* BaCO3 (space group R3m), +1.5% uniaxial strain along [0001]: r²SCAN (remark: doubtful) c lattice constant 9.100 Å